mBEEF run on aluminum bismuth telluride AlBiTe [Pnma] finished: computed E_g = 1.3 eV